We ran r2SCAN+D3(BJ) on a neutral Mo vacancy (site 4 of 4) in Nb3Mo13 (space group Pm-3m) (32-atom cell) (remark: doubtful) and found that its mean density of states in a window of roughly ±0.4 eV centred on EF is 0.590 states/eV per atom.
When FePt₂Ni₂(112̄0) (space group R3m, rhombohedral) (6.6 Å film) is calculated with PBEsol, the magnetization M is 1.02 Bohr magnetons per atom.
When a neutral Ta-on-Al antisite (next to 8 Al, 1 Nb, 1 Ta and 2 W) in TaNbWAl9 (space group Fmm2) (36-atom cell) is calculated with r2SCAN, the average outward relaxation of the first-neighbor shell around the defect is 0.008 Å and the largest displacement of a host atom is 0.060 Å.
When Pd-site Au in Heusler ScPd₂In (space group Fm3̄m, cubic) (1 in 16) is calculated with r2SCAN, the substitution energy E_sub is 0.43 eV.
When C-site P in dititanium carbide (space group R3̄m, rhombohedral) (1 in 12) is calculated with optPBE-vdW, the mean density of states in a window of roughly ±0.4 eV centred on EF is 0.696 states/eV per atom.
When PbSb2O6 (space group P-31m) is calculated with PBEsol, the Voigt–Reuss–Hill shear modulus is 45.91 GPa, the Hill Young's modulus EH is 119.8 GPa, the single-crystal elastic constant C11 is 227.4 GPa, the single-crystal elastic constant C12 is 113.3 GPa, the single-crystal elastic constant C13 is 60.19 GPa and the single-crystal elastic constant C33 is 102.3 GPa.
When a neutral vanadium vacancy (next to 8 V) in V₃Mo (space group Fm3̄m, cubic) (32-atom cell) is calculated with r2SCAN, the mean density of states in a window of roughly ±0.4 eV centred on EF is 1.314 states/eV per atom.
When neutral antisite Sn on the Pt sublattice in Pt₂Pd₈Sn (space group P1̄, triclinic) (33-atom cell, from the pure elements) is calculated with PBEsol, the ΔEf is -1.93 eV.